First-principles data

formula & functional & work of separation W_sep [J/m^2] & d_min (film–substrate) [Å] & interfacial dipole shift [eV] \\
\hline
CdS(110) [F-43m]/AlGaAs2(100) [P-4m2] [zincblende (110)] interface & r²SCAN+rVV10 & 1.71 & 2.30 & -0.0906 \\